## rhombohedral CoSc<sub>2</sub>O (No. 166)
HSE06 hybrid DFT results
E<sub>f</sub>: -1.38 eV/atom

## rhombohedral Ti<sub>7</sub>Pb<sub>4</sub> (No. 166)
MACE-MPA-0 (machine-learned potential) results
E<sub>f</sub>: -0.01 eV/atom

## rhombohedral Cs<sub>6</sub>BiSbTe<sub>6</sub> (No. 160)
DFT (PBEsol) results
E<sub>f</sub>: -0.76 eV/atom

## cubic ScAu<sub>4</sub>Sn (No. 216)
DFT-LDA results
remark: doubtful: it includes the strain energy of another functional's geometry
E<sub>f</sub>: -0.25 eV/atom

## Cd5ZnS3Te3 (Cm)
DFT (PBEsol) results
E<sub>f</sub>: -0.50 eV/atom

## rhombohedral Sn<sub>2</sub>Ge<sub>5</sub>Te<sub>7</sub> (No. 166)
DFT-LDA results
remark: doubtful: it includes the strain energy of another functional's geometry
E<sub>f</sub>: -0.15 eV/atom

## Sr2Fe2BiAsN (Cm)
PET-OMat-S (machine-learned potential) results
E<sub>f</sub>: -0.52 eV/atom

## orthorhombic Zr<sub>2</sub>Cd<sub>3</sub>Ga (No. 69)
r2SCAN meta-GGA results
E<sub>f</sub>: -0.21 eV/atom

## monoclinic LaCoNiGa<sub>5</sub> (No. 12)
DFT (PBEsol) results
E<sub>f</sub>: -0.53 eV/atom

## monoclinic Nb<sub>3</sub>VN<sub>5</sub> (No. 8)
MACE-MPA-0 (machine-learned potential) results
E<sub>f</sub>: -0.94 eV/atom

## ScAuGa (P-62m)
HSE06 hybrid DFT results
E<sub>f</sub>: -0.81 eV/atom

## orthorhombic Ta<sub>2</sub>NiSi<sub>3</sub> (No. 69)
r2SCAN meta-GGA results
E<sub>f</sub>: -0.19 eV/atom

## K2AlGaSe4 (P1)
DFT (PBEsol) results
E<sub>f</sub>: -1.00 eV/atom

## monoclinic ScAsS<sub>2</sub> (No. 15)
PET-OMAD-S (machine-learned potential) results
E<sub>f</sub>: -1.02 eV/atom

## tetragonal Ni<sub>4</sub>PtAl<sub>5</sub> (No. 123)
PET-OMat-S (machine-learned potential) results
E<sub>f</sub>: -0.71 eV/atom

## cubic lithium hexahydridoplatinate(IV) (Li<sub>2</sub>PtH<sub>6</sub>) (No. 225)
HSE06 hybrid DFT results
E<sub>f</sub>: -0.43 eV/atom